formula; system; functional; remark; result
bare Mo(110) surface; "Si atom (in SiH; bonded to H, and to 4 Mo of the surface) of the adsorbed product of the step SiH2* → SiH* + H* (earlier: SiH4 dissociates at its bond to H, then the fragment gives H to the face), 0.89 nm⁻² coverage"; RPBE ΔSCF on r²SCAN+rVV10 geometries; "its lab check passed, but had no case like this; the product may have lower forms"; silicon 2p3/2 electron binding energy below the Fermi level after calibration against a single experimental peak 98.67 eV
pristine AlN (101̄0) facet; "Si atom (in SiH3; bonded to 3 H, and to N of the surface) of reacted SiH4 (split into SiH3 (on N) and H (on Al)), 1.08 nm⁻² coverage"; HSE06 ΔSCF on r²SCAN+rVV10 geometries; "its lab check passed, but had no case like this; other products may be lower"; silicon 2p3/2 ionisation energy referred to the adsorbate-free surface's vacuum level after calibration against a single measured line 106.33 eV
bare NiSi (010) substrate (Pnma axes, b < a, c); "surface Si atom (bonded to 4 Ni and Si, and to C of the adsorbate; 0.2 Å above the adsorbate-free surface's top heavy atom) beside reacted AlMe2Cl (split into CH3AlCl (on Ni and Si) and CH3 (on Si)), 0.89 nm⁻² coverage"; RPBE ΔSCF on r²SCAN+rVV10 geometries; "its lab check passed, but had no case like this; the thin slab distorts; the surface is metastable, as it has a lower form; other products may be lower"; "silicon 2p3/2 electron binding energy below the Fermi level after calibration against a single experimental peak 99.32 eV; silicon 2p3/2 core-electron binding energy shift (ΔCEBE) from the same level in the substrate -0.35 eV"
Si(100)-(2×1) with the dangling bond of every dimer atom saturated by one H; "surface Si atom (bonded to 3 Si, and to Si of the adsorbate; level with the adsorbate-free surface's top heavy atom) beside the adsorbed product of the step Si-H* + SiCl4 → Si-SiCl3* + HCl, 0.85 nm⁻² coverage"; r²SCAN ΔSCF on r²SCAN+rVV10 geometries; "its lab check passed, but had no case like this; the product may have lower forms"; "silicon 2p3/2 ionisation energy referred to the adsorbate-free surface's vacuum level after calibration against a single measured line 104.06 eV; silicon 2p3/2 core-electron binding energy shift (ΔCEBE) from the same level in the substrate 0.21 eV; Si 2p3/2 initial-state shift vs. the substrate line 0.10 eV; final-state relaxation term in BE(Si 2p3/2) − BE(substrate Si 2p3/2) 0.11 eV"
am-SiO₂ with a surface F concentration of 4.1 at./nm²; "surface Si atom (bonded to 3 O, and to O of the adsorbate; 3.3 Å below the adsorbate-free surface's top heavy atom) beside reacted acetone (inserted into a surface Si-O bond), 0.69 nm⁻² coverage"; PBEsol ΔSCF on r²SCAN+rVV10 geometries; "its lab check passed, but had no case like this; one small patch, and a learned potential made the glass; the surface is metastable, as it has a lower form; other products may be lower"; "silicon 2p3/2 ionisation energy referred to the adsorbate-free surface's vacuum level after calibration against a single measured line 108.88 eV; silicon 2p3/2 core-electron binding energy shift (ΔCEBE) from the same level in the substrate -0.37 eV"
amorphous Si3N4 with 4.3 F and 4.3 NH per nm²; "surface Si atom (bonded to F and 3 N; 1.5 Å below the surface's top heavy atom; one of 4 alike)"; HSE06 ΔSCF on r²SCAN+rVV10 geometries; "its lab check passed, but had no case like this; one small patch, and a learned potential made the glass; the surface is metastable, as it has a lower form"; "Si 2p3/2 core-electron binding energy (CEBE) relative to vacuum after calibration to a single measured line 108.08 eV; silicon 2p3/2 core-electron binding energy shift (ΔCEBE) from the same level in the substrate 0.99 eV"
adsorbate-free (111) surface of CoSi₂ with Si/Co/Si as its top three atomic layers; "surface Si atom (bonded to 3 Co and 3 Si, and to O of the adsorbate; 0.1 Å below the adsorbate-free surface's top heavy atom) beside reacted CF3COOH (split into OH (on Co and Si) and C2F3O (on Co and Si)), 0.91 nm⁻² coverage"; RPBE ΔSCF on r²SCAN+rVV10 geometries; "its lab check passed, but had no case like this; other products may be lower"; "silicon 2p3/2 electron binding energy below the Fermi level after calibration against a single experimental peak 99.81 eV; silicon 2p3/2 core-electron binding energy shift (ΔCEBE) from the same level in the substrate 0.31 eV"
hydroxyl-covered (0001) face of alpha-Al₂O₃ bearing 15.3 bridged OH groups per square nanometre; "Si atom (in Cl3Si; bonded to 3 Cl, and to O of the surface) of the adsorbed product of the step O-H* + SiCl4 → O-SiCl3* + HCl, 0.73 nm⁻² coverage"; PBEsol ΔSCF on r²SCAN+rVV10 geometries; "its lab check passed, but had no case like this; the product may have lower forms"; silicon 2p3/2 ionisation energy referred to the adsorbate-free surface's vacuum level after calibration against a single measured line 107.55 eV
Si0.5Ge0.5(100)-(2×1), with one H on each dimer atom; "surface Si atom (bonded to H, Si and Ge, and to F of the adsorbate; level with the adsorbate-free surface's top heavy atom) beside reacted NF3 (split into F2N (on Ge) and F (on Si)), coverage 0.82 per nm²"; r²SCAN ΔSCF on r²SCAN+rVV10 geometries; "one random arrangement of the alloy; other products may be lower"; "silicon 2p3/2 ionisation energy referred to the adsorbate-free surface's vacuum level after calibration against a single measured line 105.28 eV; silicon 2p3/2 core-electron binding energy shift (ΔCEBE) from the same level in the substrate 1.32 eV; Si 2p3/2 initial-state shift vs. the substrate line 0.59 eV; final-state relaxation term in BE(Si 2p3/2) − BE(substrate Si 2p3/2) 0.73 eV"
Ir(111), with a quarter layer of O in fcc hollows (2×2); Si atom (bonded to 2 N and 2 C) of intact adsorbed SiMe2(NMe2)2, coverage 0.98 per nm²; PBEsol ΔSCF on r²SCAN+rVV10 geometries; "its lab check passed, but had no case like this; the hole is probably overscreened in this small cell"; silicon 2p3/2 electron binding energy below the Fermi level after calibration against a single experimental peak 100.91 eV
bare, unpassivated (001) surface of the C54 polymorph of TiSi₂; "surface Si atom (bonded to Si and 4 Ti, and to Ti of the adsorbate; 0.2 Å below the adsorbate-free surface's top heavy atom; one of 2 alike) beside reacted TiCl4 (split into Cl3Ti (on Si and Ti) and Cl (on Ti)), 0.64 nm⁻² coverage"; r²SCAN ΔSCF on r²SCAN+rVV10 geometries; "its lab check passed, but had no case like this; the thin slab distorts; the surface is metastable, as it has a lower form; other products may be lower"; "silicon 2p3/2 electron binding energy below the Fermi level after calibration against a single experimental peak 98.89 eV; silicon 2p3/2 core-electron binding energy shift (ΔCEBE) from the same level in the substrate -0.08 eV; Si 2p3/2 initial-state shift vs. the substrate line -0.10 eV; final-state relaxation term in BE(Si 2p3/2) − BE(substrate Si 2p3/2) 0.02 eV"
bare Rh(111) surface; Si atom (bonded to 3 C and Cl) of intact adsorbed SiMe3Cl, 1.01 nm⁻² coverage; PBEsol ΔSCF on r²SCAN+rVV10 geometries; "its lab check passed, but had no case like this; at best metastable, as a reacted form is lower"; silicon 2p3/2 electron binding energy below the Fermi level after calibration against a single experimental peak 101.01 eV
TiN(111) slab capped by a complete O plane in place of the next N plane, with one O–H bond per three capping O atoms; "Si atom (in C6H19N2Si, which has no bond to the surface; bonded to 2 N and 2 C) of reacted SiMe2(NMe2)2 (turned into C6H19N2Si (with H from the slab, with no bond to the surface)), 1.08 nm⁻² coverage"; RPBE ΔSCF on r²SCAN+rVV10 geometries; "its lab check passed, but had no case like this; an idealized termination; other products may be lower; the hole is probably overscreened in this small cell; a charge-transfer final state, so the main line may lie higher"; silicon 2p3/2 electron binding energy below the Fermi level after calibration against a single experimental peak 103.11 eV
bare Ru(0001); "Si atom (in SiH; bonded to H, and to 3 Ru of the surface) of the adsorbed product of the step SiH3* → SiH2* + H* (earlier: SiH4 dissociates at its bond to H), coverage 0.99 per nm²"; PBEsol ΔSCF on r²SCAN+rVV10 geometries; "its lab check passed, but had no case like this; the product may have lower forms"; silicon 2p3/2 electron binding energy below the Fermi level after calibration against a single experimental peak 99.01 eV
bare W(110) surface; "Si atom (in ClSi; bonded to Cl, and to 4 W of the surface) of reacted SiCl4 (split into ClSi (on W) and 3 × Cl (on W)), 0.88 nm⁻² coverage"; RPBE ΔSCF on r²SCAN+rVV10 geometries; "its lab check passed, but had no case like this; other products may be lower"; silicon 2p3/2 electron binding energy below the Fermi level after calibration against a single experimental peak 99.39 eV
pristine monoclinic HfO₂(1̄11); "Si atom (in SiH3; bonded to 3 H, and to O of the surface) of reacted trisilylamine (split into SiH3 (on O) and H6NSi2 (on Hf)), 0.76 nm⁻² coverage"; HSE06 ΔSCF on r²SCAN+rVV10 geometries; "its lab check passed, but had no case like this; other products may be lower"; silicon 2p3/2 ionisation energy referred to the adsorbate-free surface's vacuum level after calibration against a single measured line 106.71 eV